{"compound": "wurtzite GaN", "space_group": "P63mc", "system": "Li on Ga's site next to Sc on Ga's site, charge -1, spin 1/2, about C1 symmetry, nucleus: Ga with 4 N at 1.93 to 1.95 Å, 1.94 Å from the atom with the most spin, the lower in isotropic coupling's size of 2 such", "method": "hybrid DFT (HSE06)", "remark": "the isotropic part lacks core polarization", "A_iso(⁶⁹Ga) [MHz]": -99.7, "anisotropic part (A∥ − a_iso)/2 of the ⁶⁹Ga hyperfine interaction [MHz]": -0.59}
{"compound": "V_O–F complex near the Al₂O₃/GaN(0001) interface", "system": "1.1 Å inside the a-Al₂O₃ layer, measured from interface 1 with the Ga-face (0001) of GaN", "method": "HISS", "remark": "one site in one model; shallow levels aren't counted; includes a wider rearrangement of the stack; its depth differs with its charge", "stable defect charge at E_F − E_V = 0, with E_V that of GaN [e]": 1, "stable charge q at the GaN conduction-band edge Fermi level position [e]": -1}